Computed values

Compound; System; Theory; Remark; Energy relative to AbC AcA stacking [meV per unit cell]; Interlayer separation measured between the facing planes of atoms [Å]; Dipole potential step (upper vacuum relative to lower vacuum) [mV]
an antiparallel bilayer of H-WTe2 on PtS2 with its upper layer shifted 7/12 of the cell's long diagonal from AbC CbC stacking; sites lettered from the bottom, anions in capitals, strained to a common lattice, AbC AcA is at 1/3; r2SCAN+rVV10; not checked against measurements; 27.15; 3.339; 243.0